We ran DFT (r2SCAN) on Al4N2PAs (space group I-4, No. 82) and found that its lowest optical-branch frequency at the BZ center (negative for an imaginary mode) is 170.2 cm⁻¹, its mean κ_lat (T = 300 K) is 45.02 W/(m K), its lattice thermal conductivity perpendicular to the c axis at room temperature is 46.82 W/(m K), its c-axis κ_lat at room temperature is 41.41 W/(m K) and its orientation-averaged phonon thermal conductivity at room temperature for isotopically pure material is 45.02 W/(m K).
When HfPt2Se5Te (space group Cm, No. 8) is calculated with r²SCAN+rVV10, the lowest optical-branch frequency at the BZ center (negative for an imaginary mode) is 43.88 cm⁻¹.
We ran DFT (r2SCAN) on Ba2MgSb2 (space group Cmc21) (on the lattice of Ba2MgBi2) and found that its average nearest-neighbor distance is 3.173 Å and its average distance from the Sb site to its first coordination shell is 3.379 Å.
We ran PET-OMat-S (machine-learned potential) on La2Ge2Se (space group R-3m) (+0.75% shear strain between [0001] and [11-20]) (remark: without LO-TO splitting) and found that its highest-frequency Γ mode without LO–TO splitting is 200 cm⁻¹.
We ran PET-OMAD-S+D3(BJ) (machine-learned potential) on CdHgZn2Se4 (cadmium mercury zinc selenide) (space group P3m1, No. 156) and found that its bulk elastic modulus is 60 GPa.
When Li4CuNF2 (space group Immm, No. 71) is calculated with DD-PBE0, the calculated band gap is 2.5 eV.
When Ti2N2O (space group I4/mmm, No. 139) is calculated with DFT (r2SCAN), the calculated band gap is 1.0 eV.
We ran DFT (LDA) on YTeBr (space group Pmmn, No. 59) and found that its directionally averaged hole effective mass (harmonic mean) is 0.415 m_e, its shear modulus (VRH average) is 10.28 GPa, its E_Hill is 27.43 GPa and its Poisson's ratio (Hill) is 0.334.
When BaYAgTe3 (space group Cmcm) is calculated with DFT (r2SCAN), the calculated Eg (direct) is 1.380 eV.
We ran DFT (r2SCAN) on Ir2Ni intermetallic (space group P-3m1, No. 164) (uniaxial [11-20] strain of +2%) and found that its V/N is 13 Å3/atom.
When Ba2Zn2BiSbF2 (space group P4mm, No. 99) is calculated with DFT (r2SCAN), the V/N is 25 Å3/atom.
When Zr3TiPb2O4 (zirconium titanium lead oxide) (space group Amm2, No. 38) is calculated with hybrid DFT (HSE06), the net spin moment is 0.2 Bohr magnetons per atom.
We ran DFT (r2SCAN) on KLa2FeO6 (space group R-3) and found that its directionally averaged hole effective mass (harmonic mean) is 1.841 m_e and its highest spin magnetic moment among all atomic sites is 2.521 μ_B.
We ran PET-OMAD-S (machine-learned potential) on TaIrRhAl intermetallic (space group I-4m2, No. 119) and found that its lowest optical-branch frequency at the BZ center (negative for an imaginary mode) is 125.4 cm⁻¹.
When InGaAlP3 (space group P3m1) (+1% biaxial strain in the (0001) plane) is calculated with hybrid DFT (HSE06), the calculated Eg (direct) is 1.902 eV.
We ran hybrid DFT (HSE06) on CdHg3ZnSe5 (space group Imm2) (at 2 GPa) and found that its calculated band gap is 0.6 eV.
We ran PET-OMat-S (machine-learned potential) on Cd3ZnS3Te (space group P3m1, No. 156) ((0001) plane strained biaxially by -3%) and found that its strain energy is 11.94 meV per atom and its average in-plane stress (tensile positive) is -2.451 GPa.
We ran evGW0@PBEsol on TaN (tantalum nitride) (space group I41md, No. 109) ((001) plane strained biaxially by +2.4%) and found that its calculated Eg (direct) is 1.032 eV.
We ran PBEsol+D3(BJ) on MgCdSi2Sb4 (space group I-4, No. 82) and found that its V/N is 29 Å3/atom.
When K2H2IBr3 (space group P3m1, No. 156) is calculated with DFT (r2SCAN), the directionally averaged hole effective mass (harmonic mean) is 2.699 m_e, the highest Γ-point phonon frequency of the simulation cell is 1411 cm⁻¹ and the mixing energy relative to KHBr2 and KHI2 in the P63/mmc structure is 2.009 meV per atom.
When In2Al5As4Sb3 (space group R3m, No. 160) is calculated with LC-ωPBE, the V/N is 26 Å3/atom.
When TiZrSnS6 (titanium zirconium tin sulfide) (space group Cm, No. 8) ((001) plane strained biaxially by -1.6%) is calculated with r²SCAN+D3(BJ), the V/N is 21 Å3/atom.
When NbRuIr intermetallic (space group P63/mmc, No. 194) is calculated with hybrid DFT (HSE06), the density of states N(E) averaged over approximately EF ± 0.2 eV is 0.405 states/eV per atom.
We ran AM05 on Ca6Mg3AgAu2 (space group Cmmm) and found that its density of states N(E) averaged over approximately EF ± 0.4 eV is 0.730 states/eV per atom.